DFT results

compound	symmetry	case	method	remark	initial-state Ga 2p binding-energy shift from the perfect crystal (mean over 12 atoms 4.0 Å from the defect's centre) [eV]
zinc-blende GaAs	F-43m	Hg substituting for Ga (HgGa), charge -1	r²SCAN	such values missed their lab check, which had only other elements; one k-point can split like atoms by about 0.3 eV	-0.31